Calculated properties

In3BP3As [P3m1, No. 156]
functional: HSE06 hybrid DFT
theoretical band gap Eg: 0.00 eV